Formula, Symmetry, Case, Theory, Remark, Surface energy per unit area [J/m^2]
La2NiGaSi2, Imm2, "(100) surface, 8.3 Å film", hybrid DFT (HSE06), doubtful: it includes the strain energy of another functional's geometry, 1.34
LaZrAs, P4/nmm, "(100) face, 10.4 Å thin film", mBEEF, doubtful: it includes the strain energy of another functional's geometry, 1.19
W4C3, R-3m, "(11-20) face, 6.0 Å thin film", hybrid DFT (HSE06), doubtful: it includes the strain energy of another functional's geometry, 2.57
CrMo2CN2, P-6m2, "(11-20) surface, 5.6 Å film", r2SCAN+rVV10, -, 3.10
CuGaAl, P4/nmm, "(100) face, 22.4 Å thin film", hybrid DFT (HSE06), doubtful: it includes the strain energy of another functional's geometry, 1.21
ZrNiGe, Pnma, "(100) face, 13.0 Å thin film", GAM, doubtful: it includes the strain energy of another functional's geometry, 2.38
Ca2Pt2GaSn3, Cm, "(010) face, 10.9 Å thin film", DFT (r2SCAN), -, 0.93
Ag3Cu4, R-3m, "(11-20) face, 4.1 Å thin film", DFT (PBEsol), -, 1.40
K3Na2I5, Immm, "(010) surface, 6.8 Å film", DFT (r2SCAN), -, 0.10
IrGaAl4, I41/amd, "(010) face, 10.5 Å thin film", OFR2, doubtful: it includes the strain energy of another functional's geometry, 1.41
Ni2CuIn2, P-3m1, "(10-10) face, 14.3 Å thin film", SevenNet-0 (machine-learned potential), -, 1.35
cadmium polonide, F-43m, "(110) face, 11.8 Å thin film", PET-MAD-S 1.6 (machine-learned potential), -, 0.28
W4Mo3, C2/m, "(001) face, 5.2 Å thin film", DFT (r2SCAN), -, 4.04
AgCu5, Amm2, "(110) face, 6.7 Å thin film", BEEF-vdW, doubtful: it includes the strain energy of another functional's geometry, 1.19
YFe2GeP, I4mm, "(100) face, 7.7 Å thin film", SevenNet-0 (machine-learned potential), -, 1.39
IrAsTe, P21/c, "(001) face, 9.3 Å thin film", PET-OMAD-S (machine-learned potential), -, 0.99
Au3Ag, P63/mmc, "(0001) surface, 9.6 Å film", MS0, -, 0.84
ordered SrMg0.5Zn0.5, P4/mmm, "(110) face, 11.0 Å thin film", rMS-RPBEl, doubtful: it includes the strain energy of another functional's geometry, 0.47
Zr6C5O, C2/m, "(010) surface, 9.9 Å film", DFT-LDA, doubtful: it includes the strain energy of another functional's geometry, 4.11
TaV4Ga3, Immm, "(100) face, 8.5 Å thin film", hybrid DFT (HSE06), doubtful: it includes the strain energy of another functional's geometry, 2.24
HfZr2NbN4, P4/mmm, "(110) face, 9.0 Å thin film", r2SCAN+D3(BJ)-ATM, -, 1.69
CsFeGaF6, P312, "(11-20) surface, 8.1 Å film", r2SCAN+rVV10, doubtful: it includes the strain energy of another functional's geometry, 0.47
NbNiGe, Pnma, "(100) face, 9.4 Å thin film", hybrid DFT (HSE06), doubtful: it includes the strain energy of another functional's geometry, 2.88
BaCu2Al, Pmmn, "(010) face, 6.9 Å thin film", vdW-DF2, -, 0.81
RuFeIrSi, F-43m, "(110) face, 4.2 Å thin film", DFT (PBEsol), -, 2.28
GaAl3As2Sb2, P3m1, "(11-20) face, 8.3 Å thin film", hybrid DFT (HSE06), -, 0.51
V2Al3, P4132, "(001) surface, 10.0 Å film", HSEsol, doubtful: it includes the strain energy of another functional's geometry, 1.90
Ca2H3Br, P-3m1, "(10-10) surface, 10.0 Å film", DFT (r2SCAN), -, 0.94
Cs5F4Cl, C2/m, "(110) face, 8.1 Å thin film", DFT (r2SCAN), -, 0.25
TaCo4Al3, I4/mmm, "(100) face, 4.1 Å thin film", PET-OMat-S (machine-learned potential), -, 1.99
CrNi5, P4/mmm, "(101) face, 9.5 Å thin film", DFT (r2SCAN), "doubtful: the cells may be in different spin or electronic states, so their differences needn't come from the stated change", 2.44
Au3Sb2, Pbam, "(010) face, 12.6 Å thin film", DFT (r2SCAN), -, 0.45